Compound & Symmetry & Method & Remark & Energy of mixing from ScZn2 and AgZn2 in the P63/mmc structure [meV/atom] \\
\hline
Sc$_3$AgZn$_8$ & P3m1, trigonal & r2SCAN-L & doubtful: it includes the strain energy of another functional's geometry & -30.67 \\
ScAg$_3$Zn$_8$ & P3m1, trigonal & DFT-PBEsol & doubtful & -15.98 \\
ScAgZn4 & P63mc & HSE03 & doubtful & -2.027 \\